- θ-aluminium oxide, complex of an Al vacancy defect and H in an interstitial position (Vac_Al–Hᵢ), charge -1, spin 1/2, on the Al site with 4 O at a mean 1.77 Å, about Cs symmetry, nucleus: O with 4 Al at 1.80 to 2.02 Å, 2.61 Å from the atom with the most spin, mean of 2 alike: r2SCAN on HSE06 geometries quadrupole coupling eQVzz/h of ¹⁷O -0.92 MHz, net spin on the atom (in its Voronoi cell) 0.035 electrons
- zircon (ZrSiO₄), complex of Al replacing Si and H in an interstitial position (Al_Si–Hᵢ), charge -1, spin 1/2, about C1 symmetry, nucleus: O with 1 Si at 1.61 Å and 2 Zr at 2.21 to 2.22 Å, 2.22 Å from the atom with the most spin: HSE06 (remark: this charge is never the stable one; the sign means little, as η is near 1) quadrupole coupling eQVzz/h of ¹⁷O -2.67 MHz, field-gradient asymmetry η 0.92
- rutile TiO2 (P42/mnm), Mg on Ti's site next to Mg on Ti's site, charge -1, spin 1/2, about C1 symmetry, nucleus: O with 1 O at 1.32 Å, 1 Mg at 2.07 Å and 1 Ti at 2.16 Å, with the most spin: HSE06 (remark: this charge is never the stable one; the sign means little, as η is near 1) quadrupole coupling eQVzz/h of ¹⁷O -14.0 MHz, field-gradient asymmetry η 0.93
- m-hafnium dioxide, complex of C replacing O and La replacing Hf (C_O–La_Hf), charge -2, spin 1/2, on the O site with 4 Hf at a mean 2.20 Å, about C1 symmetry, nucleus: O with 4 Hf at 2.09 to 2.34 Å, 2.65 Å from the atom with the most spin: DD-PBE0 on HSE06 geometries (remark: the sign means little, as η is near 1) quadrupole coupling eQVzz/h of ¹⁷O -0.86 MHz
- A-lanthanum(III) oxide, Ni replacing La (Ni_La), charge -2, spin 1/2, about C1 symmetry, nucleus: O with 1 Ni at 2.10 Å and 5 La at 2.58 to 2.84 Å, 2.1 Å from the atom with the most spin: r2SCAN on HSE06 geometries quadrupole coupling eQVzz/h of ¹⁷O -2.03 MHz, net spin on the atom (in its Voronoi cell) 0.058 electrons
- β-Ga2O3 (C2/m), S on O's site, charge +3, spin 1/2, on the O site with 3 Ga at a mean 1.91 Å, about C1 symmetry, nucleus: O with 3 Ga at 1.80 to 1.95 Å, 2.96 Å from the atom with the most spin: r2SCAN on HSE06 geometries (remark: this charge is never the stable one) quadrupole coupling eQVzz/h of ¹⁷O 6.30 MHz, net spin on the atom (in its Voronoi cell) 0.042 electrons
- hafnium zirconate (Pc, No. 7), complex of La replacing Hf and an O vacancy defect (La_Hf–Vac_O), polar orthorhombic phase, Hf and Zr in alternate (001) planes, charge 0, spin 1/2, on the O site with 2 Hf and 1 Zr at a mean 2.11 Å, about C1 symmetry, nucleus: O with 1 Hf at 2.10 Å, 2 Zr at 2.13 to 2.26 Å and 1 La at 2.49 Å, 5.95 Å from the atom with the most spin: HSE06 (remark: the sign means little, as η is near 1) quadrupole coupling eQVzz/h of ¹⁷O -1.40 MHz, field-gradient asymmetry η 0.97
- cubic yttrium(III) oxide, complex of Ge replacing Y and interstitial O (Ge_Y–Oᵢ), charge 0, spin 1/2, on the Y site with 6 O at a mean 2.28 Å, about C1 symmetry, nucleus: O with 3 Y at 2.17 to 2.44 Å and 1 O at 2.19 Å, part of the defect and with the most spin: r2SCAN on HSE06 geometries (remark: this charge is never the stable one) quadrupole coupling eQVzz/h of ¹⁷O -11.6 MHz, net spin on the atom (in its Voronoi cell) 0.720 electrons